Computed values

Q: What does DFT-HSE06 give for ZnPb3S4 (space group Pm-3m)?
A: The density of electronic states g(E) within roughly 0.4 eV on either side of the Fermi level is 0.101 states/eV per atom.

Task: estimate the DFT (LDA) result for Ba incorporated on the K sublattice in perovskite potassium vanadium trifluoride (space group Pm-3m) (1 in 8) (remark: not the ground state).
Answer: net magnetic moment of the simulation cell (spin only) 24.93 μB and maximum site-projected spin moment 2.444 μB

Q: What does MS-PBEl give for Ag1 C2 Rb1(110) surface (space group P4/mmm) (18.9 Å film)?
A: The E_vac − E_CBM is 2.1 eV.

Q: What does r2SCAN+D3(BJ) give for a sheet of VCdI4 (space group C2/m) (1 layer)?
A: The E_vac − E_CBM is 4.0 eV.

Task: estimate the DFT-HSE06 result for the (10-10) facet of Sr3P2 (tristrontium diphosphide) (space group P-3m1) (17.6 Å film).
Answer: computed Eg^dir 0.488 eV

Q: What does DFT-r2SCAN give for a neutral S vacancy (next to 1 Be, 2 Hg and 1 Zn) in Be2HgZnS4 (space group Cm) (32-atom cell)?
A: The computed widest band gap in the vicinity of the Fermi level is 2.536 eV and the computed electronic gap between occupied and empty levels is 2.536 eV.

As measured, MgSnO3 (phase not stated) has an optical gap of 3.38 eV (film, direct allowed, spray-deposited from 1:1 Mg:Sn solution, annealed at 500 C, Tauc plot).
Task: estimate the DD-RSH-CAM result for MgSnO3 (space group Cmcm).
Answer: computed bandgap energy 5.2 eV

Task: estimate the DFT-r2SCAN result for Co1 Ga6 La1 (space group P4/mmm).
Answer: unit-cell parameter a 4.226 Å and c-axis lattice parameter 8.017 Å